PET-OMat-S (machine-learned potential) run on YCo3B2 [P6/mmm, #191], +2% (0001) biaxial strain finished: E(ε) − E(0) = 5.453 meV per atom, average in-plane stress (tensile positive) = 3.727 GPa
PET-OMat-S (machine-learned potential) run on Li2La2Ti3O10 [I4/mmm], +2% biaxial strain in the (110) plane, other dimensions held finished: E(ε) − E(0) = 8.197 meV per atom, average in-plane stress (tensile positive) = 5.340 GPa
rev-vdW-DF2 run on Ti2SiTe6 [C2/m, #12], (001) in-plane biaxial strain of +2%, no out-of-plane cell relaxation (remark: doubtful) finished: E(ε) − E(0) = 7.380 meV per atom
PET-OMat-S (machine-learned potential) run on rock-salt LaSb, +0.5% (001) biaxial strain finished: E(ε) − E(0) = 0.703 meV per atom, average in-plane stress (tensile positive) = 0.627 GPa
GGA-PBE run on LuScTa2O8 [C2, #5], (001) in-plane biaxial strain of -3%, no out-of-plane cell relaxation (remark: doubtful) finished: E(ε) − E(0) = 25.19 meV per atom
SevenNet-0 (machine-learned potential) run on Y2Hf2O7 pyrochlore, -1% axial strain in the [001] direction finished: E(ε) − E(0) = 1.057 meV per atom, uniaxial stress (+ tensile, − compressive) = -2.552 GPa
GGA-PBE run on HfNiSn half-Heusler, -4.5% axial strain in the [111] direction finished: E(ε) − E(0) = 23.94 meV per atom, uniaxial stress (+ tensile, − compressive) = -8.934 GPa
PET-MAD-S 1.6+D3(BJ) (machine-learned potential) run on HfSSe [P3m1, #156], shear strain of +4.5% between the [1-100] and [11-20] directions finished: E(ε) − E(0) = 7.710 meV per atom, shear stress τ = 2.309 GPa
MACE-MPA-0 (machine-learned potential) run on Al2PAs [P3m1], +2% biaxial strain in the (0001) plane finished: E(ε) − E(0) = 9.094 meV per atom, average in-plane stress (tensile positive) = 3.242 GPa
PET-OMAD-S (machine-learned potential) run on SnSiGe2 [R3m, #160], +2% (0001) biaxial strain finished: E(ε) − E(0) = 7.076 meV per atom, average in-plane stress (tensile positive) = 2.299 GPa
Stillinger-Weber (force field) run on WMoS4, freestanding sheet, -1% in-plane uniaxial strain perpendicular to the shortest lattice vector finished: E(ε) − E(0) = 0.951 meV per atom, σ_2D (uniaxial, tensile positive) = -1.105 N/m
SevenNet-0 (machine-learned potential) run on Zn2GeSiN4 [Pc], +2% uniaxial strain along [001] finished: E(ε) − E(0) = 3.209 meV per atom, uniaxial stress (+ tensile, − compressive) = 4.690 GPa
revTPSS run on Pb4S2SeTe [P2/m, #10], -1.5% (001) biaxial strain finished: E(ε) − E(0) = 2.759 meV per atom, average in-plane stress (tensile positive) = -0.968 GPa
GGA-PBE run on Al2InN3 [P-3m1, #164], +1% (0001) biaxial strain finished: E(ε) − E(0) = 3.141 meV per atom, average in-plane stress (tensile positive) = 5.161 GPa
DFT-LDA run on 1T-TiS2 [P-3m1], +1% biaxial strain in the (0001) plane finished: E(ε) − E(0) = 2.110 meV per atom, average in-plane stress (tensile positive) = 1.863 GPa
r²SCAN run on CaC2-type SrC2, -3% axial strain in the [110] direction finished: E(ε) − E(0) = 5.818 meV per atom, uniaxial stress (+ tensile, − compressive) = -3.439 GPa
GGA-PBEsol run on SnSi4C5 [P3m1, #156], -0.75% (0001) biaxial strain finished: E(ε) − E(0) = 2.133 meV per atom, average in-plane stress (tensile positive) = -3.938 GPa
PET-MAD-S 1.6 (machine-learned potential) run on MgZn4O5 [Imm2, #44], +2.4% axial strain along [010] at fixed cross-section finished: E(ε) − E(0) = 4.610 meV per atom, uniaxial stress (+ tensile, − compressive) = 5.119 GPa
GGA-PBE run on BeZnO2 [P3m1, #156], -1% axial strain in the [1-100] direction finished: E(ε) − E(0) = 0.356 meV per atom, uniaxial stress (+ tensile, − compressive) = -1.602 GPa
r²SCAN run on delafossite CuAlO2 [R-3m, #166], +1.6% (0001) biaxial strain finished: E(ε) − E(0) = 5.018 meV per atom, average in-plane stress (tensile positive) = 5.606 GPa
MEAM (force field) run on CoFe [Cmmm, #65], +0.75% axial strain in the [001] direction finished: E(ε) − E(0) = 0.445 meV per atom, uniaxial stress (+ tensile, − compressive) = 1.681 GPa
GGA-PBE run on Zn2As3I [C2/c, #15], -1.5% axial strain in the [010] direction finished: E(ε) − E(0) = 1.167 meV per atom, uniaxial stress (+ tensile, − compressive) = -0.959 GPa
PET-OMat-S (machine-learned potential) run on Ba4MgZnAs4 [I222, #23], -0.75% (001) biaxial strain finished: E(ε) − E(0) = 0.810 meV per atom, average in-plane stress (tensile positive) = -0.547 GPa
revPBE run on GeSiO4 [Cc], -0.8% biaxial strain in the (001) plane finished: E(ε) − E(0) = 0.489 meV per atom, average in-plane stress (tensile positive) = -0.614 GPa